Compound, Symmetry, Case, Method, Result, observed
trigonal V2TiC3, P-3m1, -, r²SCAN, compression modulus 302 GPa, -
NaAsTe2, C2, -, HSE, computed band gap 0.98 eV, -
orthorhombic BeCdS2, Pna2_1, -, HSE, magnetization M 0.00 μ_B/atom, -
monoclinic CaGa2O4 (calcium gallate), P2_1/m, (101) surface plane, r²SCAN, surface formation energy 1.00 J m-2, -
monoclinic AlInTe3, Cc, -, "a model fitted to full electron-phonon transport (PBEsol, on bands fitted to HSE06's, with spin-orbit coupling)", "maximum p-type power factor (direction-averaged, from a model fitted to full matrix elements) 6.0 μW/(cm K²); n-type PF_max (averaged over directions, model fitted to full electron-phonon matrix elements) 11 μW/(cm K²)", -
rhombohedral CoMgF6, R-3, start: HSE06, spin-polarised G0W0 from HSE06 (with r2SCAN+U's spin-orbit coupling added), "HSE06+G0W0 band gap with spin-orbit coupling 4.86 eV; splitting between majority- and minority-spin CBMs (HSE06-based G0W0, SOC included) 0.00 eV; energy of the lowest unoccupied d state above the CBM (G0W0 on HSE06, with SOC) 0.00 eV", -
monoclinic NiTeO4, P2/c, -, r²SCAN, site magnetic moment (max.) 1.65 μB; magnetization 0.00 T; FM stabilisation energy against the most favourable competing order -17 meV per magnetic atom, -
orthorhombic Sn2CaO3, Pnma, -, "AMSET without the carriers' screening of phonons (r2SCAN's bands fitted to HSE06's, with spin-orbit coupling)", "relative contribution of polar optical phonons to hole scattering in the pure crystal at 600 K 97 %; AMSET p-type PF_best/PF_worst at 600 K and the optimal doping for the best axis 11.9; AMSET best-axis power factor S²σ at optimal hole doping at 600 K 5.7 μW/(cm K²); hole conductivity σp from AMSET (10¹⁹ holes/cm³, 600 K) 11 S/cm; hole drift mobility μ computed using AMSET at a carrier density of 10¹⁹ cm⁻³ and 600 K 7 cm²/(V s)", -
orthorhombic PtHoSi, Pnma, -, "phonons alone in PBEsol, at 300 K", 300 K mean free path of conduction electrons 5.7 nm, -
ZnInPS, R3m, -, G0W0 with spin-orbit coupling, computed band gap 1.82 eV, -
rhombohedral SmScB2O6, R-3, -, HSE, formation energy per atom -3.18 eV per atom, -
monoclinic Al4Y2Sr6O15, C2, -, G0W0 with the Bethe-Salpeter equation (from r2SCAN), lowest G₀W₀-BSE excitation energy at Q = 0 6.17 eV; computed exciton binding energy included in the optical gap 0.63 eV, -
B2 AlOs (100) surface, -, -, r²SCAN, surface formation energy 2.92 J m-2, -
2H-gallium phosphide, -, temperature: 300, HSE, HSE06 κph(300 K) along the crystallographic c axis from the Peierls–Boltzmann equation 109.28 W/m·K, "GaP (zincblende, F-43m): thermal conductivity = 0.8 W/(cm K) (300 K)"
tetragonal Hf2Si (dihafnium silicide), I4/mcm, -, "r2SCAN, quasi-harmonic to first order", αV/3 at 300 K (r2SCAN) 6.9 ×10⁻⁶ K⁻¹; average linear thermal expansion coefficient from 300 to 1000 K calculated with r2SCAN 7.4 ×10⁻⁶ K⁻¹; r2SCAN-calculated mean Grüneisen constant at 300 K 1.46; r2SCAN thermal pressure coefficient at 300 K 3.02 MPa/K, -
rhombohedral WMn3O6, R-3, -, "HSE06, on the structure from r2SCAN+U+rVV10", electronic dielectric constant 4.78, -